When Ca3SeC3 (space group Cmmm) is calculated with DFT-r2SCAN, the electron band mass is 0.41 m_0.

We ran rVV10 on TaSe2 (space group R-3m) (-2.25% [11-20] uniaxial strain, lateral dimensions fixed) (remark: without LO-TO splitting) and found that its highest optical phonon frequency at Γ is 256 cm⁻¹.

When YLaPdCu (space group F-43m) is calculated with optB88-vdW, the average DOS within approximately ±0.2 eV of the Fermi level is 0.782 states/eV per atom and the mean carrier speed at the Fermi energy is 4.234 10⁵ m/s.

When La2AuAg3 (space group Pmm2) is calculated with PET-OMat-S (machine-learned potential), the Voigt–Reuss–Hill shear modulus is 13.53 GPa, the aggregate Young's modulus Y (VRH) is 37.56 GPa, the ν_VRH is 0.388, the longitudinal sound velocity v_l (polycrystalline) is 2.886 km s⁻¹, the isotropic aggregate V_S is 1.236 km s⁻¹ and the θ_D^el is 142.3 K.